Simulation summary

We ran r²SCAN on BiY4AsO4 in Cmmm and found that its average distance between As and its 20 nearest neighbours is 3.671 Å.